Computed values

r2SCAN meta-GGA predicts that KMgH3 [Pm-3m] has a heat of formation of -0.36 eV atom⁻¹. DFT (PBE) predicts that BaYPb [P4/nmm] has a heat of formation of -0.49 eV atom⁻¹. r2SCAN meta-GGA predicts that RbBiF4 [I41/amd] has a heat of formation of -2.72 eV atom⁻¹. r²SCAN+rVV10 gives Li4SnSe4 [Pnma] a heat of formation of -1.11 eV atom⁻¹. r2SCAN meta-GGA gives Sr3ScRhO6 [R-3c] a heat of formation of -2.85 eV atom⁻¹. r²SCAN+rVV10 gives CsCl3 [Pnma] a heat of formation of -1.33 eV atom⁻¹. r2SCAN meta-GGA gives ScNi4Al8 [I4/mmm] a heat of formation of -0.61 eV atom⁻¹. r2SCAN meta-GGA predicts that CoRh3Ir2P3 [P4/nmm] has a heat of formation of -0.64 eV atom⁻¹. r2SCAN meta-GGA predicts that CaThGe3 [Pmma] has a heat of formation of -0.62 eV atom⁻¹. r2SCAN meta-GGA predicts that PaSb [Fm-3m] has a heat of formation of -0.55 eV atom⁻¹. r2SCAN meta-GGA gives MgMnSi [P4/nmm] a heat of formation of -0.25 eV atom⁻¹. Experiment gives USi2 (tetragonal, I41/amd) a formation enthalpy of -129.7 kJ/mol (298 K). DFT (PBE) gives AlB2-type USi2 a heat of formation of -0.33 eV atom⁻¹.